compound	space group	system	theory	remark	result
NiMn0.75Ti0.25O3	R-3	random mixed crystal	r2SCAN+U	-	mixing enthalpy 8.5 meV per atom; interaction parameter Ω 0.227 eV per shared site; total spin moment per atom 0.05 μ_B/atom; theoretical density 5.51 g cm⁻³; unit-cell volume increase over the Vegard value 0.0 %
monoclinic ZrO2	P21/c	Hf on Zr's site next to a vacancy of Zr	PBE0	the host may rearrange around Hf_Zr–v_Zr(0); the host may rearrange around Hf_Zr–v_Zr(-1); Hf_Zr–v_Zr can rearrange into a lower defect	(0/-) defect level above the top of the valence band 2.33 eV
Y0.125La0.875VO4	I4_1/amd	random mixed crystal	HSE06	-	computed E_gap with SO coupling 4.57 eV; computed smallest direct gap 4.59 eV; computed bandgap bowing coefficient b 0.17 eV
Li3HoSb2	P-3m1	(0001) slab, top layer half a layer of Li, then Li and Sb	r2SCAN	-	scalar surface stress ½ Tr f (positive if tensile) 0.0 N/m
Sr2CoTaO6	Fm-3m	Co antisite on the Ta site (CoTa), at the chemical potential limit most favorable to the defect	r2SCAN with HSE06 band edges	further charges may be stable	E_form (EF at midgap) 1.04 eV
beta-Si3N4	-	Al substitutional on Si neighboring a B substitutional on Si (AlSi–BSi)	r2SCAN	-	(-/2-) defect level above the top of the valence band 1.22 eV
HfSe2S	P2_1/m	(10-1) slab, top layer S, then 2 Se, from the bulk band edges	HSE06	-	conduction band minimum below the vacuum level 4.63 eV
La2RuRh3As4	P-4m2	(001) slab, top layer half a layer of La, then As	r2SCAN	-	vacuum work function 1.98 eV
sapphire (Al2O3)	-	N substitutional on O neighboring a Zn substitutional on Al (NO–ZnAl)	HSE06	-	metastable (2+/+) defect level above the top of the valence band 1.77 eV; metastable (2+/+) defect level below the bottom of the conduction band 6.34 eV; metastable (+/0) defect level above the top of the valence band 1.54 eV; metastable (+/0) defect level below the bottom of the conduction band 6.56 eV
HgCd3Te4	P-4m2	Te antisite on the Cd site (TeCd), Wyck. 2f, x/a = 0.5, y/b = 0.5, z/c = 0.25	r2SCAN+rVV10 with HSE06 band edges	further charges may be stable	spectral width of the emission at T = 300 K (e⁻ capture, initial q = +1) 0.35 eV
α-Mg2V2O7	P2_1/c	Co substitutional on Mg (Co(Mg)), Wyckoff site 4e at 0.15, 0.12, 0.46, growth conditions giving the lowest defect formation energy	r2SCAN with HSE06 band edges	-	defect formation energy of the +2 charge state for EF at the valence band edge -2.83 eV; defect formation energy of the +1 charge state for EF at the valence band edge -2.15 eV; defect formation energy of the 0 charge state for EF at the valence band edge -0.02 eV; defect formation energy of the -1 charge state for EF at the valence band edge 3.99 eV
TiCuGe	Pnma	(001) surface, ending in Cu over Ge	r2SCAN	-	vacuum work function 4.53 eV
orthorhombic perovskite SrHfO3	Pnma	Co substitutional on Hf (CoHf)	r2SCAN with HSE06 band edges	-	(3+/2+) defect level above the top of the valence band 0.00 eV; (3+/2+) defect level below the bottom of the conduction band 5.85 eV; (2+/+) defect level above the top of the valence band 0.72 eV; (2+/+) defect level below the bottom of the conduction band 5.13 eV; (+/0) defect level above the top of the valence band 1.15 eV; (+/0) defect level below the bottom of the conduction band 4.71 eV
MgSiAsP	Cc	missing As atom (VAs)	HSE06	-	(0/-) defect level above the top of the valence band 1.16 eV; (0/-) defect level below the bottom of the conduction band 0.70 eV
In2(CN2)3	R-3c	(01-12) surface, ending in N over C, from the bulk band edges	HSE06	-	conduction band minimum below the vacuum level 3.89 eV
CaNiPt	Imma	(101) slab, top layer Ni, then Ca	r2SCAN	-	vacuum work function 3.26 eV